fcc Ti by LDA => bulk elastic modulus 126 GPa; vs lab value: Ti (P63/mmc): bulk modulus 106.4 GPa (300 K)
NbSiC$_2$ (P6$_3$mc, no. 186) by LDA => bulk elastic modulus 208 GPa
Al$_8$P$_3$As$_5$ (R3m, no. 160) by PET-MAD-S 1.6+D3(BJ) (machine-learned potential) => bulk elastic modulus 74 GPa
Au3La (P4/mmm) by PBE => bulk elastic modulus 79 GPa
copper indium gallium oxide Cu$_2$InGaO$_4$ (P$\bar{3}$m1, no. 164), on the lattice of Cu2InAlO4 by MACE-MPA-0 (machine-learned potential) => bulk elastic modulus 147 GPa
SnGe (F-43m) by GFN1-xTB (tight binding) => bulk elastic modulus 65 GPa
gadolinium boride GdB$_6$ (Pm$\bar{3}$m, no. 221) by r²SCAN => bulk elastic modulus 179 GPa; vs lab value: bulk modulus 190 GPa (single crystal, 298 K, X-ray compression)
MgO (Pm-3n) by r²SCAN => bulk elastic modulus 105 GPa; vs lab value: MgO (periclase, Fm-3m): bulk modulus 162 GPa (298 K)
Pb$_3$SnSeTe$_3$ (P4/mmm, no. 123) by PBE => bulk elastic modulus 41 GPa
yttrium gallium aluminum nitride YGaAl$_6$N$_8$ (C2/m, no. 12) by MACE-MPA-0 (machine-learned potential) => bulk elastic modulus 220 GPa
cadmium tin oxide CdSnO$_3$ (Pca2$_1$, no. 29) by MACE-MPA-0 (machine-learned potential) => bulk elastic modulus 141 GPa; vs lab value: CdSnO3 (phase not stated): bulk modulus 185 GPa
Y-Sc-Au compound Y$_3$ScAu$_4$ (Im$\bar{3}$m, no. 229) by PBE => bulk elastic modulus 89 GPa